First-principles data

Calculations on AlIn2B3N6 in Cm with GGA-PBE (remark: doubtful: it includes the strain energy of another functional's geometry) yield an E$_f$ of -0.38 eV atom⁻¹.
With PBE+D2, we obtain for ordered Ca$_3$Sn$_{0.5}$Ge$_{0.5}$O in Fm$\bar{3}$m, No. 225 (remark: doubtful: it includes the strain energy of another functional's geometry) an E$_f$ of -1.79 eV atom⁻¹.
With PET-OMat-S (machine-learned potential), we obtain for Ga$_2$B$_2$Sb$_3$P in Fmm2, No. 42 an E$_f$ of 0.18 eV atom⁻¹.
With PET-OMAD-S (machine-learned potential), we obtain for ordered InAl$_{0.5}$Ga$_{0.5}$S$_3$ in P1, No. 1 an E$_f$ of -0.70 eV atom⁻¹.
Calculations on ordered Hg$_{0.25}$Mg$_{0.625}$Zn$_{0.125}$S$_{0.5}$Se$_{0.5}$ in P1, No. 1 with PET-OMat-S+D3(BJ) (machine-learned potential) yield an E$_f$ of -0.97 eV atom⁻¹.
Calculations on a sheet of monoclinic InSe in C2/m (1 layer) with MACE-MPA-0+D3(BJ) (machine-learned potential) yield an E$_f$ of -0.34 eV atom⁻¹.
Calculations on Sn$_2$GeSe$_6$ in C2/m, No. 12 with vdW-DF-cx (remark: doubtful: it includes the strain energy of another functional's geometry) yield an E$_f$ of -0.29 eV atom⁻¹.
Calculations on MgScGaO$_4$ in R3m, No. 160 with GGA-PBE (remark: doubtful: it includes the strain energy of another functional's geometry) yield an E$_f$ of -2.71 eV atom⁻¹.